First-principles data

C on Ga's site near the interface of Al2O3 on GaN(0001), 5.9 Å into the GaN from interface 1, the Ga face, (0001), of GaN against Al2O3 by HISS (remark: one site in one model; the same calculation in HSE06 missed its lab check) => (+2/+1) charge transition level above the VBM of GaN 0.76 eV, (+1/0) charge transition level above the VBM of GaN 3.49 eV
amorphous indium gallium zinc oxide with an atomic ratio of In:Ga:Zn = 5:1:6, O atom (bonded to 3 In and 1 Zn; 3.17 Å from the defect) at an O vacancy with one H 2.0 Å away (charge -1; as H on metal; the missing O was bonded to 1 In, 1 Ga and 1 Zn; the metals nearest to the vacant site are Zn at 1.6 Å, Ga at 1.7 Å, In at 2.3 Å, Zn at 3.4 Å and In at 3.4 Å) by LAK on r2SCAN geometries (remark: such values missed their lab check; a learned potential made the glass; it may ionize in a larger cell; metals trap two of the electrons, and in HSE06 such forms are almost never as stable as charge +1) => ¹⁷O quadrupolar coupling constant C_Q 1.70 MHz
SiH3SiH2SiH2(ads) on TaSi2(10-12) (Si-term., 3.9 N(CH3)2/nm² preadsorbed), 1.53 nm² surface supercell by rev-vdW-DF2 (remark: the surface itself rearranges; the layer rearranges into a higher form than its reference, and a lower one may exist; an adsorbed state may be short-lived) => total net Bader charge summed over the adsorbate atoms -0.82 e, adsorption-induced work function change 0.27 eV, wavenumber of the stiffest harmonic adsorbate mode 2204 cm⁻¹
bixbyite In2O3, complex of a substitutional zinc impurity at the indium site and the indium vacancy, lowest-energy configuration for each charge state by HSE06 (remark: the supercell may bias an open shell's anisotropy; not checked against measurements) => (dE_f/dε_∥)_min over orientations, (001) biaxial strain, tension positive, q = -1, EF = E_VBM -23 meV/%, maximum dE_f/dε over defect orientations for biaxial tensile strain in the (001) plane, q = -1, EF at the VBM 49 meV/%, rate of change of the formation energy with uniaxial-stress tensile strain along [110], q = -1, Fermi energy at the valence band edge, lowest value over orientations -44 meV/%, max. dE_f/dε over orientations (uniaxial stress ∥ [110], tensile ε > 0, q = -1, EF = E_VBM) 78 meV/%
SnO2(110) (rutile, fluorinated, 4.7 terminal F nm⁻² + 4.7 bridging F nm⁻²), Mo atom (in Cl2MoO2; bonded to 2 O and 2 Cl, and to 2 F of the surface) of reacted MoO2Cl2 (turned into Cl2FMoO2 (with F from the slab, on F and Sn)), θ = 0.78 nm⁻² by r2SCAN+rVV10 (remark: other products may be lower) => length of the shortest molybdenum–oxygen bond 1.65 Å, longest Mo–O bond 1.86 Å, length of the shortest molybdenum–chlorine bond 2.29 Å, longest Mo–Cl bond 2.31 Å, shortest Mo–F_surf bond distance 1.90 Å, longest Mo–F bond length to the surface 2.51 Å
ZrSi2 [No. 63], phosphorus hopping between interstitial positions, P on the Si site with that atom kicked out in the ground state, along the fastest diffusion direction, [100], at 1 bar P2, assuming a dilute solution and no compound formation by PBEsol + harmonic transition-state theory on rescaled r2SCAN geometries and vibrations (remark: not checked against measurements; one saddle of the network is mostly a move of host atoms, with an assumed prefactor; a lower path may have been missed) => log10 permeability in atoms/(m·s) at 100 °C -19.9, log10 permeability in atoms/(m·s) at 400 °C -3.2, log10 permeability in atoms/(m·s) at 800 °C 4.6
an extra Sb atom in amorphous sp²-bonded BN, charge +1, Fermi level at mid-gap, mean over cells' lowest sites by DD-PBE0 on r2SCAN geometries (remark: not checked against measurements; the glass is a bond-switching model; the guest binds to a flaw of the glass in some cells; the glass settled further in some cells) => solution energy referenced to the isolated Sb atom -1.01 eV
the gas-phase dissociative electron attachment e⁻ + ScCl2(NEt2) → ScCl2 + NEt2⁻ by B2GP-PLYP-D3(BJ)//ωB97X-D3(BJ) (remark: not checked against measurements) => reaction threshold energy from thermochemistry at 0 K 3.48 eV
Ge(111):H (1 H per top Ge), etch step (*Ge)SiI3 + H(g) → *Ge• + SiHI3(g) (H• breaking the last Si-Ge back bond, from the Si side), 1.25 nm² supercell by HSE06-D3(BJ)//r2SCAN+rVV10 (remark: this method missed its lab check on barriers; a lower path may exist; any barrier to the etchant's arrival is left out; for an etchant aimed at that atom, though a free one may go elsewhere; its electronic state is in doubt; semilocal DFT tends to lower or remove radicals' barriers) => E(TS) − E(separated reactants) -0.60 eV, ΔE‡_rev (adsorbed products → TS) 0.53 eV
W–O bond-breaking reaction with two HF in aqueous etching of WO3, modeled by the WO2(OH)-OWO2OH cluster, 3 additional explicit water molecules, 1 M preassociated etchant, incoming ligand binds to the metal first by ωB97M-V/SMD//B3LYP-D4 (remark: this method missed its lab check; includes the metal's uptake of water; the metal may hold too few waters; forms with a further bridge, which can be much lower, were left out) => G_rel of the product complex (25 °C, reference: infinitely separated reactants) -51.2 kJ mol⁻¹
α-cristobalite SiO2(101) with 4.9 single silanols per nm², reaction O-H* + SnEt4 → O-SnEt3* + C2H6 (first ligand exchange), 1.63 nm² cell by transition-state theory on HSE06-D3(BJ)//r2SCAN+rVV10 (remark: r2SCAN+rVV10 missed its lab check on barriers) => log_10 k(100 °C) for barrier crossing by the adsorbed reactant (k in s⁻¹) -1.2, log_10 k(200 °C) for barrier crossing by the adsorbed reactant (k in s⁻¹) 1.7, log_10 k(300 °C) for barrier crossing by the adsorbed reactant (k in s⁻¹) 3.6, log_10 k(400 °C) for barrier crossing by the adsorbed reactant (k in s⁻¹) 4.9
Si–P bond cleavage of the Si(OH)3–PH2 cluster (P-doped Si model) by OH⁻ in water, explicit solvation by 3 further H2O, 1 mol dm⁻³ etchant, by an associative mechanism by B3LYP-D4/C-PCM (remark: this method missed its lab check) => free-energy increase ΔG at 25 °C between the two states identified by ωB97M-V as setting the barrier 67.2 kJ mol⁻¹
aqueous conversion of [WO2(C2HO4)(C2O4)(OH)]²⁻ (distorted octahedral, singlet, ligand bound by 3 carboxyl O, protonated at carboxyl O) to [WO2(C2O4)2]²⁻ (octahedral, singlet, ligand bound by 4 carboxyl O), balanced by liquid water; ligand, in any protonation state: oxalate by ωB97M-V/SMD//B3LYP-D4 with no outer waters (remark: not checked against measurements) => standard-state Gibbs free energy change (25 °C) -20.7 kJ mol⁻¹
amorphous In-Ga-Zn oxide (In:Ga:Zn = 3:1:1), metal atom (of those within 4 Å) whose 1s level changes most at interstitial H (charge +1) by HSE06 on r2SCAN geometries (remark: such values missed their lab check, which had only other elements; a learned potential made the glass; some sites aren't minima in HSE06; some sites include a lasting rearrangement of the glass) => absolute value of C_Q(¹¹⁵In), averaged over 22 In-occupied sites 238 MHz, ¹¹⁵In quadrupole coupling e²qQ/h (C_Q), smallest magnitude among 22 sites occupied by In 154 MHz, largest absolute ¹¹⁵In quadrupole coupling constant C_Q among 22 sites where the atom is In 401 MHz, standard deviation (1σ) of the magnitude of the ¹¹⁵In quadrupolar coupling constant C_Q over 22 In sites 67 MHz, absolute value of C_Q(¹¹⁵In), averaged over the 8 sites with 5-fold oxygen coordination 257 MHz, absolute value of C_Q(¹¹⁵In), averaged over the 13 sites with 6-fold oxygen coordination 220 MHz
diamond cubic Si [No. 227], complex of a substitutional nitrogen impurity and a substitutional selenium impurity, 0 charge state, S = 1/2, near-C3v symmetry by r2SCAN on HSE06 geometries (remark: the cell is far too small for this state; sensitive to the k-mesh) => total spin-up minus spin-down population of the N atoms 0.02 electrons, total spin-up minus spin-down population of the Se atoms 0.02 electrons, total spin-up minus spin-down population of the Si atoms 0.96 electrons
amorphous indium-zinc oxide (1:2 In:Zn), Zn atom (bonded to 4 O at 1.95 to 2.01 Å), melt-quench model no. 6, without defects by r2SCAN (remark: such values missed their lab check; a learned potential made the glass; the sign means little, as η is near 1) => ⁶⁷Zn C_Q 6.0 MHz, EFG asymmetry parameter η 0.93
3C-SiC, complex of a substitutional boron impurity at the carbon site and the carbon vacancy, 3C polytype, charge 0, spin 1/2, about Cs symmetry, nucleus: B with 4 Si at 1.92 to 1.97 Å, part of the defect, 4.62 Å from the atom with the most spin by DD-PBE0 on HSE06 geometries => a_iso(¹¹B) -1.79 MHz, axial part b of the boron-11 hyperfine tensor (where A∥ = a + 2b) 0.75 MHz, e²qQ/h for ¹¹B 0.81 MHz, N↑ − N↓ in the atom's Voronoi cell 0.003 electrons
Cl at the coincidence interface of Mo(110) with two sheets of graphene, one solute atom per 1.12 nm², matched at 16:22 surface cells, rotated by 6.2°, graphene strained by -0.1% and -2.6% by r2SCAN+rVV10 (remark: not checked against measurements; an idealized interface, with no sites tried inside the graphene; a lower, rearranged form isn't counted) => free-surface segregation energy from a substitutional site in bulk Mo (negative if bound) (solute on the graphene fracture surface) -2.97 eV
bare monoclinic ZrO2(-111), Co atom (bonded to 5 C and Co; one of 2 alike) of intact adsorbed dicobalt hexacarbonyl tert-butylacetylene, coverage 0.75 per nm² by r2SCAN ΔSCF on r2SCAN+rVV10 geometries (remark: its lab check passed, but had no case like this; its calibration, in a metal, may not carry over; at best metastable, as a reacted form is lower; less sure for a transition metal in a compound) => Co 2p3/2 core ionization energy (relative to the vacuum level of the surface with no adsorbate, calibrated using one experimental peak) 785.49 eV
gas-phase dissociative electron attachment e⁻ + SbCl2(NEtMe) → SbCl2⁻ + NEtMe by CCSD(T)//ωB97X-D3(BJ) (remark: not checked against measurements; a ground state's spin is unsure) => reaction threshold energy from thermochemistry at 0 K 0.58 eV
C2H6 on GaN(0001) terminated by a 3:1 mix of OH and H2O on the top Ga atoms, non-dissociative adsorption, θ = 0.95 nm⁻² by HSE06-D3//r2SCAN+rVV10 (remark: not checked against measurements; the slab has an unscreened polarization field; the surface is metastable, as it has a lower form) => ΔE_ads (negative means binding) -0.23 eV
bare Mo(110), C atom (bonded to 3 H and O) of intact adsorbed Hf(MeCp)2Me(OMe), coverage 0.65 per nm² by PBEsol ΔSCF on r2SCAN+rVV10 geometries (remark: not checked against measurements; partly dissociated, with a bond stretched by over 18%; at best metastable, as a reacted form is lower) => core-level C 1s binding-energy shift (relative to C bonded to 3 H and O in gaseous Hf(MeCp)2Me(OMe), after adding the adsorbate-free surface's work function) -0.62 eV
Cu2Al3 [No. 164] by RPBE on rescaled r2SCAN geometries (remark: not checked against measurements) => area-normalized bulk ballistic conductance G_bal/A along [0001] at 300 K 0.614 ×10¹⁵ S/m²
cubic GaAs, complex of a substitutional boron impurity at the gallium site and the gallium vacancy, charge -1, spin 1, about Cs symmetry, nucleus: B with 4 As at 2.12 to 2.16 Å, part of the defect, 2.12 Å from the atom with the most spin by HSE06 => e²qQ/h for ¹¹B -0.31 MHz, EFG asymmetry parameter η 0.08, N↑ − N↓ in the atom's Voronoi cell 0.012 electrons, s contribution to the site's PAW-sphere spin magnetisation -0.001 electrons
gaseous Co(CO)(NO)(NCMe), name: (acetonitrile)(carbonyl)(nitrosyl)cobalt by r2SCAN-D4//ωB97X-D3(BJ) (remark: not checked against measurements) => vertical detachment energy (VDE) of the structurally rearranged anion 1.93 eV
amorphous gallium-zinc oxide (1:2 Ga:Zn), Zn atom (bonded to 3 O; 3.89 Å from the defect) at an O vacancy (charge 0; the missing O was bonded to 1 Ga and 3 Zn; nearest metals Zn at 1.6 Å, Zn at 1.7 Å, Ga at 1.8 Å, Zn at 2.3 Å and Zn at 3.5 Å) by HSE06 on r2SCAN geometries (remark: such values missed their lab check; a learned potential made the glass) => ⁶⁷Zn C_Q 47.1 MHz
gaseous HF, name: hydrogen fluoride by binary-encounter-Bethe (BEB) theory on G0W0 levels//ωB97X-D3(BJ) (remark: not checked against measurements) => electron energy at the peak of the ionisation cross section 116 eV
amorphous indium gallium zinc oxide with an atomic ratio of In:Ga:Zn = 2:3:1, O atom (bonded to 1 In and 2 Ga; 2.71 Å from the defect) at an O vacancy with one H 3.0 Å away (charge -1; as H on metal; the missing O was bonded to 2 Ga and 1 Zn; the metals nearest to the vacant site are Zn at 1.8 Å, In at 2.0 Å, In at 2.5 Å, Ga at 3.3 Å and Ga at 3.5 Å) by r2SCAN (remark: such values missed their lab check; a learned potential made the glass; metals trap two of the electrons, and in HSE06 such forms are almost never as stable as charge +1; includes a lasting rearrangement of the glass) => ¹⁷O quadrupolar coupling constant C_Q 4.66 MHz, EFG asymmetry parameter η 0.43
bare Ir(111), ordered monolayer of the phosphonic acid C12H11O3P (R-PO(OH)2 → RPO3H* + ½ H2, R = biphenyl-4-yl), 4.49 molecules per nm², 2 per cell by rev-vdW-DF2 => avg. no. of bonds to substrate 2 per molecule, average distance from the adsorbate's O to the surface Ir atoms it is bonded to 2.18 Å
reaction Rh(EtCp)(CO)2* + H* → Rh(CO)2* + EtCpH* on Rh(111) precovered with 10.2 H per nm², 1.57 nm² cell, EtCpH: 1-ethylcyclopentadiene by rev-vdW-DF2 (remark: the barrier may be too high, as the path starts above the reactants' lowest state) => Rh-C separation at the saddle point for the dissociating bond 2.37 Å, C-H bond length in the transition state (forming bond) 1.55 Å, absolute value of the transition-state imaginary frequency, frozen slab 613 cm⁻¹, net Bader charge of the adsorbate at the transition state -0.18 e, change in forward activation energy on including zero-point energy -0.12 eV
S diffusion along the coincidence interface of Rh(111) with N-terminated TiN(111), matched at 16:13 surface cells, rotated by 13.9°, TiN strained by -0.4% and -0.4% by RPBE (remark: the same calculation in r2SCAN missed its lab check; an idealized interface) => solute segregation energy from the preferred site in bulk rhodium (negative for binding) -1.32 eV
ZrO2 on Al2O3 (both amorphous), O atom (bonded to 3 Zr at 2.01 to 2.19 Å; 2.5 Å from the defect's centre; 0.7 Å into the amorphous ZrO2 from the interface) at an O vacancy (charge 0; 1.9 Å into the amorphous ZrO2 from the interface) in a stack by PBEsol ΔSCF on HSE06 geometries (remark: atoms' shifts narrowly missed their lab check; one small model of the interface) => EB − ⟨EB⟩ for O 1s (average taken inside the amorphous ZrO2 without the defect) 0.03 eV, O 1s core-level shift in the initial-state approximation, relative to the average for atoms inside the amorphous ZrO2 in the absence of the defect 0.14 eV, final-state term in ΔEB(O 1s), taking the interior mean of the defect-free amorphous ZrO2 as zero -0.11 eV